Computed values

* tetragonal Ba2IrO4 (I4/mmm, no. 139), (101) slab, top layer half a plane of O, then Ba: r²SCAN mean of the two principal surface stresses (tension positive) 2.0 N/m
* tetragonal CeCr4Al8 (I4/mmm, no. 139), (110) slab, top layer half a plane of Cr, then 2 Al: r²SCAN mean of the two principal surface stresses (tension positive) 1.0 N/m
* low-temperature tetragonal La2NiO4, (100) slab, top layer half a plane of O, then O: r²SCAN+U mean of the two principal surface stresses (tension positive) 0.2 N/m
* orthorhombic Fe2B7 (Pbam, no. 55), (100) slab, top layer Fe, then 3 B: r²SCAN mean of the two principal surface stresses (tension positive) 5.3 N/m
* orthorhombic PuPt (Cmcm, no. 63), (010) slab, top layer Pu, then Pt: r²SCAN mean of the two principal surface stresses (tension positive) 1.7 N/m
* orthorhombic CaRhSn2 (Cmcm, no. 63), (010) slab, top layer Ca, then 2 Sn: r²SCAN mean of the two principal surface stresses (tension positive) 0.7 N/m
* orthorhombic Pt2Al (Pnma, no. 62), (001) slab, top layer Pt, then Al: r²SCAN mean of the two principal surface stresses (tension positive) 1.6 N/m
* rhombohedral Ca3Ag2Al7 (R-3m, no. 166), (01-12) slab, top layer AgAl2, then Ca: r²SCAN mean of the two principal surface stresses (tension positive) 1.2 N/m
* monoclinic Ca2Pt2Ga (C2/c, no. 15), (001) slab, top layer half a plane of Ga, then Ca: r²SCAN mean of the two principal surface stresses (tension positive) 1.3 N/m
* Ca2Pd3Al (R-3m), (01-12) surface, ending in half a plane of PdAl over Ca: r²SCAN mean of the two principal surface stresses (tension positive) 1.5 N/m
* Zr3TiN4 (R-3m), (0001) surface, ending in half a plane of Ti over N: r²SCAN mean of the two principal surface stresses (tension positive) -2.7 N/m
* triclinic AuPS4 (P-1, no. 2), (110) slab, top layer S, then S and S: r²SCAN+rVV10 mean of the two principal surface stresses (tension positive) 0.0 N/m
* B2 NiSi (Pm-3m), (111) surface, ending in half a plane of Ni over Si: r²SCAN mean of the two principal surface stresses (tension positive) 4.0 N/m
* monoclinic Cu6Sn5, (102) slab, top layer Sn, then Cu6Sn3: r²SCAN mean of the two principal surface stresses (tension positive) 1.2 N/m
* wurtzite zinc monoselenide (P6_3mc, no. 186), (21-30) slab, top layer ZnSe, then ZnSe: r²SCAN mean of the two principal surface stresses (tension positive) 0.2 N/m
* hexagonal TaCr2 (P6_3/mmc, no. 194), (10-11) slab, top layer half a plane of Cr, then 2 Cr: r²SCAN mean of the two principal surface stresses (tension positive) 3.5 N/m